Simulation summary

| Compound | Space group | System | Method | Electron work function [eV] |
|---|---|---|---|---|
| SbAs | R3m | (11-20) surface, 18.3 Å slab | r2SCAN+D4 | 4.68 |